Computed values

(0001) LaF$_3$ surface, ligand transfer F* + BF2Cl → Cl* + BF3, which hands Cl to a top La atom (originally bonded to 9 F), 1.33 nm² cell by RPBE//r²SCAN+rVV10 (remark: not checked against measurements) → energy of the most strongly bound state found relative to the separated reactants -0.87 eV, reaction energy from the most stable bound state found to the separated products 0.38 eV
wurtzite gallium nitride, defect pair of nitrogen-site sulfur and gallium-site lithium (SN–LiGa), charge 0, spin 1/2, about Cs symmetry, nucleus: Li with 3 N at 1.91 to 2.23 Å and 1 S at 2.25 Å, part of the defect, 2.23 Å from the atom with the most spin by r²SCAN on HSE06 geometries → ⁷Li Fermi contact coupling A$_{iso}$ -3.93 MHz, ⁷Li dipolar hyperfine coupling T (A∥ = a$_{iso}$ + 2T) 3.02 MHz, C$_Q$(⁷Li) 0.41 MHz, Voronoi atomic spin population ρ 0.023 electrons
hydroxylated m-HfO$_2$(001) at a bridging OH coverage of 7.6 nm⁻², N atom (in C9H24HfN3; bonded to 2 C and Hf, and to Hf of the surface) of the adsorbed product of the step O-H* + Hf(NEtMe)4 → O-Hf(NEtMe)3* + HNEtMe, coverage 0.95 per nm² by HSE06 ΔSCF on r²SCAN+rVV10 geometries (remark: not checked against measurements; the product may have lower forms) → nitrogen 1s core-level shift (CLS) from the N site with 2 C and one Hf as nearest neighbours in an isolated Hf(NEtMe)4 molecule 0.05 eV
Si2CN4 in Aea2, interstitial Pt by r²SCAN with HSE06 band edges (remark: a lower state may be missing) → zero-phonon transition energy for hole capture by the q = -2 defect 3.59 eV, Franck–Condon shift for hole capture at charge -2 0.82 eV, mean energy of the phonons coupled to hole capture by a centre of charge -2 96 meV, ΔE$_b$ (classical, nonradiative hole capture, q = -2) 2.35 eV, PL FWHM (300 K, hole capture, initial charge -2) 0.68 eV
indium gallium oxide (amorphous, 2 In per 1 Ga), O atom (bonded to 2 In and 2 Ga; 2.84 Å from the defect) at an O vacancy holding two H (charge 0; as two H on metals; the missing O was bonded to 2 In and 2 Ga; nearest metals In at 1.9 Å, Ga at 2.1 Å, In at 2.1 Å, Ga at 2.9 Å and Ga at 3.4 Å) by r2SCAN (remark: not checked against measurements; a learned potential made the glass; includes a lasting rearrangement of the glass; with the core hole its sign may differ) → initial-state oxygen 1s core-electron binding energy minus its mean value in the film without defects 0.46 eV, initial-state contribution to the O 1s binding energy shift, referenced to the same atom with no defect present -0.31 eV
bare InP(110), C atom (bonded to H and 2 C) of intact adsorbed hexafluoroacetylacetone (enol), coverage 0.68 per nm² by PBEsol ΔSCF on r²SCAN+rVV10 geometries (remark: its lab check passed, but had no case like this) → BE(C 1s) relative to E$_{vac}$ of the surface prior to adsorption (single-line experimental calibration) 289.10 eV
copper dialuminide (CuAl$_2$) in #140, randomly distributed substitutional Mg on Al sites, 2.9 per 100 lattice sites, or 4% of the Al sites by PBEsol → minimum Mg–Mg nearest-neighbor distance 3.22 Å, minimum interatomic distance r$_{min}$ for Mg-Cu pairs 2.60 Å, minimum interatomic distance r$_{min}$ for Mg-Al pairs 2.84 Å, minimum Cu–Cu nearest-neighbor distance 2.39 Å, minimum interatomic distance r$_{min}$ for Cu-Al pairs 2.50 Å, minimum Al–Al nearest-neighbor distance 2.67 Å
RhAl in Pm-3m, Fe migration by the vacancy mechanism, on Al's site, paired with a vacancy of Al, rich limits set by the pure elements or spontaneous vacancies, ignoring other compounds by PBEsol on r²SCAN geometries (remark: the same calculation in r2SCAN missed its lab check; diffusion in real samples may be far faster) → activation energy of diffusion with equilibrium vacancies, Rh-rich 2.75 eV, activation energy of diffusion with equilibrium vacancies, Al-rich 4.69 eV